First-principles data

| Compound | Space group | Theory | Volume per atom [A^3/atom] |
|---|---|---|---|
| orthorhombic AuGe4 | Ccce | HSE06 | 18.9 |